Computed values

r²SCAN + Boltzmann transport with electron-phonon scattering run on A15 Mo3Ge (remark: this method missed its lab check) finished: resistivity due to electron-phonon scattering at 295 K = 15.2 μΩ cm, carrier mean free path of the electrons at 295 K, as the ρλ product over the electron-phonon resistivity = 6.20 nm
transition-state theory on r²SCAN+rVV10 with PBEsol's prefactor run on single Ru adatom on the Cu(111) surface alloy with 25 at.% Mn in the outermost layer (remark: not checked against measurements; functionals disagree on its spin; the added element's arrangement is assumed; the prefactor is assumed, and may be tenfold off) finished: per-path rate constant for adatom exchange with a surface atom at 25 °C = 0.32 s⁻¹, per-path rate constant for adatom exchange with a surface atom at 100 °C = 120 s⁻¹, per-path rate constant for adatom exchange with a surface atom at 250 °C = 99000 s⁻¹, per-path rate constant for adatom exchange with a surface atom at 400 °C = 4.1e+06 s⁻¹
harmonic transition-state theory on RPBE//rev-vdW-DF2 run on loss of one H atom from adsorbed SiHCl2 to the surface, forming SiCl2* and H*, on Si-terminated NiSi2(111) finished: lg(k_fwd/s⁻¹) at 200 °C = 3.4, lg(k_fwd/s⁻¹) at 300 °C = 5.0, lg(k_fwd/s⁻¹) at 400 °C = 6.1, log10 of the reverse rate coefficient in s⁻¹ per surface site at 300 °C, for unit coverages of the reacting species = 6.2
ωB97X-D3(BJ) run on gaseous BH2Ph, name: phenylborane finished: center–ligand internuclear distance R(B–H) = 1.201 Å, center–ligand internuclear distance R(B–C) = 1.541 Å, angle between the B–C and B–H bonds = 120 degrees, H-B-H bond angle = 119 degrees
DFT (r2SCAN) run on alpha-Al2O3 (space group R-3c), complex formed by a Ge atom occupying an Al lattice site and H at an interstitial site, charge -1, C3 symmetry, local vibrational mode: the 2nd highest of 2, a bend or wag of H across its bonds to Ge and Al, 2-fold degenerate finished: KE(defect H)/KE(mode) = 0.93
r²SCAN-D4//ωB97X-D3(BJ) run on the gas-phase ion-pair formation e⁻ + InBr3(CO) → InBr2(CO)⁺ + Br⁻ + e⁻ (remark: not checked against measurements) finished: reaction threshold energy from thermochemistry at 0 K = 7.46 eV
r²SCAN+SOC run on lithium germanide LiGe (space group I41/a), at the r2SCAN equilibrium geometry (remark: its Fermi surface is small, so slight doping could change this greatly) finished: resistivity–mean free path product for transport along a, constant-λ approximation = 149 ×10⁻¹⁶ Ω m², ρλ along the c axis at constant λ = 179 ×10⁻¹⁶ Ω m², ρ×λ figure of merit (constant mean free path, from the isotropic average of the conductivity tensor) = 158 ×10⁻¹⁶ Ω m²
r²SCAN + transition-state theory run on H_i in a-In-Zn-O (In:Zn = 1:2), model 2 (156 atoms/cell) (remark: a learned potential made the glass; not checked against measurements) finished: ratio of proton to deuteron diffusion coefficients at 100 °C = 2.7, ratio of proton to deuteron diffusion coefficients at 200 °C = 2.1, ratio of proton to deuteron diffusion coefficients at 300 °C = 1.9, ratio of proton to deuteron diffusion coefficients at 400 °C = 1.7